Calculated properties

The (010) surface plane of cobaltite (cobalt sulfarsenide) (5.5 Å film) was studied in LDA, where its electron affinity χ equals 4.7 eV.
a (100)-oriented Ga2In3AsSb4 surface in Imm2 (8.9 Å film) was studied in HSE06, where its electron affinity χ equals 3.8 eV.
a (010)-oriented Zn2HgS3 surface in Fdd2 (11.7 Å film) was studied in BEEF-vdW, where its electron affinity χ equals 4.6 eV.
a (110)-oriented strontium peroxide surface in Immm (9.1 Å film) was studied in r2SCAN, where its electron affinity χ equals 1.2 eV.
Within HISS+SOC, a (11-20)-oriented Zn2HgS2Se surface in P3m1 (4.0 Å film) is found to have an electron affinity χ of 3.4 eV.
Within r2SCAN+rVV10, an ultrathin sheet of W2Nb2O11 in R-3m (1 layer) is found to have an electron affinity χ of 6.4 eV.
Within PBEsol+D3(BJ), a (110)-oriented HgBeS2 surface in I-42d (3.8 Å film) is found to have an electron affinity χ of 3.9 eV.
Within r2SCAN+D3(BJ), a (100)-oriented MoCs2OBr5 surface in I4mm (3.7 Å film) is found to have an electron affinity χ of 4.2 eV.
Within LDA, a (110)-oriented CaLi2Br4 surface in C2/m (16.2 Å film) is found to have an electron affinity χ of 3.0 eV.
Within r2SCAN, the (110) surface of Ga2Si2O7 in C2/m (9.7 Å film) is found to have an electron affinity χ of 4.4 eV.
a (10-11)-oriented AuHfN surface in R-3m (12.1 Å film) was studied in r2SCAN (remark: doubtful: the cells may differ in a second way, such as a distortion that only some of them made, so their differences needn't come from the stated change), where its electron affinity χ equals 4.3 eV.
a (001)-oriented orthorhombic yttrium indium oxide surface (5.5 Å film) was studied in SG4, where its electron affinity χ equals 3.7 eV.
A sheet of SnGeSe2 was studied in HLE17, where its electron affinity χ equals 4.1 eV.
Within r2SCAN, a sheet of Si2Se in Cmcm (1 layer) is found to have an electron affinity χ of 4.6 eV.
The (100) surface of RbAgO2 in Cmcm (11.6 Å film) was studied in r2SCAN, where its electron affinity χ equals 3.2 eV.
Within LDA, a (010)-oriented AlGa2P3 surface in Cc (17.3 Å film) is found to have an electron affinity χ of 4.5 eV.
Within LDA, a (001)-oriented lead sesquioxide surface in P2_1/c (3.6 Å film) is found to have an electron affinity χ of 5.0 eV.
a (100)-oriented orthorhombic gadolinium chromite surface (11.0 Å film) was studied in PBEsol (remark: not the ground state), where its electron affinity χ equals 3.4 eV.
a (100)-oriented RbCsBr2F2 surface in I4mm (6.2 Å film) was studied in HSEsol+SOC, where its electron affinity χ equals 3.0 eV.
a (100)-oriented PtFr2H2 surface in I4/mmm (8.8 Å film) was studied in r2SCAN, where its electron affinity χ equals 1.2 eV.
Within LDA, an ultrathin sheet of Ge4Se3Te in P2_1/m (2 layers) is found to have an electron affinity χ of 3.8 eV.
A sheet of In2Ga2S3Se in Cm (2 layers) was studied in LDA (remark: doubtful), where its electron affinity χ equals 4.6 eV.
The (100) surface of Cs2VF4 in I4/mmm (6.3 Å film) was studied in r2SCAN+D3(BJ)-ATM (remark: not the ground state), where its electron affinity χ equals 0.7 eV.
a (110)-oriented HgTl2Br4 surface in C2/m (8.4 Å film) was studied in TASK, where its electron affinity χ equals 3.0 eV.